First-principles data

## bare (001)-oriented C54 TiSi$_2$ compared to amorphous SiO$_2$ having 4.1 OH sites per square nanometer, initial uptake of HfCl4 after the inhibitor (dimethylamino)trimethylsilane (100 Pa; a layer with a one-molecule gap in each cell wherever it stays), precursor gas at 10 Pa
transition-state theory on optB88-vdW//r²SCAN+rVV10 (no better than guessing on published processes) results
remark: r2SCAN+rVV10 missed its lab check on sticking probabilities; first steps on ideal surfaces, not a film's selectivity; one patch of a glass that a learned potential made; the slab has a lower form; this approach missed its lab check on selectivity; uptake on SiO2 may be too high; uptake on TiSi2(001) is rough
log10 of the uptake rate on TiSi2(001) over that on SiO2 (150 °C): 0.4
log10 of the uptake rate on TiSi2(001) over that on SiO2 (250 °C): 1.0

## Mo(110), with half a layer of O in threefold hollows (2×1), C atom (bonded to 3 H and Si; one of 3 alike) of intact adsorbed SiHMe3, coverage 0.89 per nm²
r²SCAN+rVV10 results
remark: at best metastable, as a reacted form is lower
bond length C-H: 1.09 Å
bond length C-Si: 1.86 Å
height above the adsorbate-free surface's top heavy atom: 2.8 Å

## Ta-site Nb in amorphous Ta$_4$N$_5$, arithmetic mean over sites
RPBE on r²SCAN geometries results
remark: not checked against measurements; a learned potential made the glass
substitution energy (against bulk Nb and bulk Ta): -0.03 eV

## gaseous PbBr, name: lead monobromide
ωB97M-V without VV10//ωB97X-D3(BJ) results
remark: not checked against measurements
mean static electronic polarizability: 11.8 Å³